Calculated properties

Compound & Space group & Case & Functional & Remark & Result \\
\hline
Mo(110) surface with a 1/2 ML (2×1) oxygen overlayer in threefold sites & - & C atom (bonded to 3 F and C; one of 2 alike) of intact adsorbed hexafluoroacetylacetone (enol), coverage 0.89 per nm² & r2SCAN+rVV10 & at best metastable, as a reacted form is lower & shortest C–F bond length 1.33 Å; largest bonded C–F distance 1.36 Å; bonded C–C distance 1.52 Å; perpendicular height above the outermost heavy atom of the adsorbate-free substrate 2.2 Å \\
hydroxylated α-cristobalite SiO2(101) (single silanols, 4.9 OH/nm²) & - & gain peak (mostly the O-H stretch of hydrogen-bonded OH bonded to Mo) in the infrared difference spectrum (after less before, reacting groups only, field normal to the surface, 20 cm-1 line width) of the step O-MoCl4* + H2O → O-MoCl3(OH)* + HCl (earlier: MoCl5 binds at O-H and loses Cl as HCl), 1.6 nm² cell & r2SCAN+rVV10 & not checked against measurements; the product may have lower forms & increase in I_IR per cell, reported as one line of the same peak amplitude 140 km/mol \\
Si(110)/SiO2/HfO2 stack & - & O atom (bonded to 1 H at 0.97 Å and 2 Hf at 2.08 to 2.10 Å; bonded to the added H; 1.6 Å into the amorphous HfO2 from the SiO2/HfO2 interface nearest the channel's lower face) at interstitial H (charge +1; 1.0 Å into the amorphous HfO2 from the SiO2/HfO2 interface nearest the channel's lower face) in a stack & HSE06 ΔSCF & atoms' shifts narrowly missed their lab check; one small model of the interface & O 1s BE shift vs. the same atom without the defect 2.71 eV \\
gaseous GaCl2(OSiMe3) & - & name: dichloro(trimethylsiloxo)gallium & ωB97M-V//ωB97X-D3(BJ) & - & gallium 4s content of the orbital containing the added electron in the relaxed negative ion 35 %; gallium 4p content of the orbital containing the added electron in the relaxed negative ion 27 %; chlorine 3p content of the orbital containing the added electron in the relaxed negative ion 24 %; oxygen 2p content of the orbital containing the added electron in the relaxed negative ion 4 %; excess-electron MO fraction outside the free atoms' occupied AO shells (optimized anion) 6 %; excess-electron orbital RMS radius (optimised anion) 2.0 Å \\
amorphous Si3N4 with 4.3 NH2 and 4.3 NH per nm² & - & reaction W(CO)6 → W(CO)5* + CO, 1.16 nm² cell, gas at 10 Pa & transition-state theory on HSE06-D3(BJ)//r2SCAN+rVV10 & r2SCAN+rVV10 missed its lab check on sticking probabilities; its edge-sharing tetrahedra may be unusually reactive; one patch of a glass that a learned potential made; the slab has a lower form; with estimated vibrations & Arrhenius activation energy referenced to the adsorbed state at 250 °C 1.35 eV; lg(k/s⁻¹) for the reaction starting from the adsorbed state, 250 °C -0.6; lg(k_rev/s⁻¹), T = 250 °C 1.7; log10 of the reactive sticking coefficient at 250 °C -11.6 \\
a free-standing (001) film of 2 cation layers cut from polar orthorhombic (Pca21) HfO2 & - & polar axis c, with 1 × (OH⁻ added on the positive face and H⁺ added on the negative face) per 26 Å² cell & PBEsol on r2SCAN+rVV10 geometries & not checked against measurements; sensitive to the arrangement of H & vacuum level difference between the polar faces (positive minus negative) 0.34 eV \\
one Li atom on free-standing monolayer 1H-WSe2 with O in place of one Se of the upper face & - & - & rev-vdW-DF2 on r2SCAN+rVV10 geometries & not checked against measurements & activation energy for passing through the sheet from above, starting from the landing site 4.06 eV; penetration barrier from below, relative to the landing site 3.54 eV \\
IGZO (InGaZnO4) & P2/m & Ga_Zn–V_In complex, Ga and Zn ordered in rows, charge -1, spin 1/2, on the In site with 6 O at a mean 2.19 Å, about Cs symmetry, nucleus: Zn with 5 O at 1.96 to 2.22 Å, 2.02 Å from the atom with the most spin & PBEsol on HSE06 geometries & - & C_Q(⁶⁷Zn) -12.7 MHz; local spin population from Voronoi analysis 0.042 electrons \\
silicon (Si) & - & N_Si–Zn_Si complex, in its lowest form at each charge & HSE06 & - & relaxation volume for q = -1, E_F at the VBM -19.7 Å3; trace of the relaxation volume tensor for q = -1, E_F at the CBM -16.8 Å3; strain derivative of the defect formation energy, dE_f/dε, for biaxial tension in the (001) plane, q = -1, E_F at the VBM 151 meV/%; rate of change of the formation energy with uniaxial-stress tensile strain along [110], q = -1, Fermi energy at the valence band edge, lowest value over orientations 49 meV/%; formation energy change per unit tensile strain under [110] uniaxial stress, highest value over orientations, q = -1, E_F at the valence band maximum 92 meV/% \\
bixbyite indium oxide & - & P_In, C2-symmetric In site, charge +2, no free-carrier scattering & PBEsol (partly with r2SCAN force constants) + T-matrix and Boltzmann transport & the same calculation in r2SCAN missed its lab check on dopants that give free carriers; the defect's scattering is probably a little low; rough, as it's largely extrapolated to long waves & lattice thermal conductivity (LTC) with 1 × 10^21 defects/cm^3 at room temperature 3.71 W/m·K \\
hydrogenated amorphous silicon, with 10% H (modelled as H12Si108) & - & reaction Si-Si + NH3 → Si-NH2 + H-Si of one molecule with one Si-Si bond, at one 2.33 Å bond picked as typical, with the attacked Si bonded to 4 Si, and the leaving Si to 4 Si at angles of 98°, 99° and 102° to the bond & r2SCAN on r2SCAN+rVV10 geometries & not checked against measurements; a learned potential made the glass; some cells of the glass have a lower form & energy of the pre-reaction complex relative to the gas-phase molecule and the bare glass 0.12 eV \\
AlN(10-10) passivated with one NH2 group on every outermost Al and one H atom on every outermost N & - & band of the symmetric N-H stretch of weakly hydrogen-bonded NH2 bonded to Al and Mo (one mode per cell) at the reacting site after the step N-H* + MoO2Cl2 → N-MoO2Cl* + HCl, 0.9 nm² cell & PBEsol & not checked against measurements; the product may have lower forms & I_IR per cell (E ⊥ surface) 0.2 km/mol \\